{"formula": "tetragonal BaAgCuBi₂", "sg": "P4/nmm", "xc": "PET-MAD-S 1.6 (machine-learned potential)", "volume [Å^3/atom]": 27.2}
{"formula": "tetragonal V₄CrS₄", "sg": "I4/m", "xc": "MACE-MPA-0 (machine-learned potential)", "volume [Å^3/atom]": 13.8}
{"formula": "tetragonal BaLaTi₂S₅", "sg": "P4/mmm", "xc": "vdW-DF3-opt2", "volume [Å^3/atom]": 21.6}
{"formula": "PdNi2Si4", "sg": "R-3m", "xc": "r2SCAN", "volume [Å^3/atom]": 13.6}
{"formula": "orthorhombic AuLi₂", "sg": "Pnma", "xc": "r2SCAN", "remark": "doubtful", "volume [Å^3/atom]": 15.0}
{"formula": "monoclinic Ca₄Bi₃SbO₁₄", "sg": "C2/m", "xc": "SevenNet-l3i5 (machine-learned potential)", "volume [Å^3/atom]": 14.4}
{"formula": "monoclinic SrCaMn₈As₄", "sg": "P2/m", "xc": "r2SCAN", "remark": "doubtful: the cells may be in different spin or electronic states, so their differences needn't come from the stated change", "volume [Å^3/atom]": 17.8}
{"formula": "cubic KHgCl₃", "sg": "Pm-3m", "xc": "SCAN+rVV10", "volume [Å^3/atom]": 28.7}
{"formula": "orthorhombic ZrPdSi", "sg": "Pnma", "case": "+4.5% isotropic strain within the (001) plane", "xc": "HISS", "volume [Å^3/atom]": 17.2}
{"formula": "La2SeH4", "sg": "R-3m", "xc": "r2SCAN", "volume [Å^3/atom]": 15.4}
{"formula": "monoclinic CoNi₂Se₄", "sg": "C2/m", "case": "-0.5% isotropic strain within the (010) plane", "xc": "r2SCAN", "volume [Å^3/atom]": 16.2}
{"formula": "rhombohedral LaClAt₂", "sg": "R3m", "case": "+3% isotropic strain within the (0001) plane", "xc": "r2SCAN+D3(BJ)", "volume [Å^3/atom]": 40.8}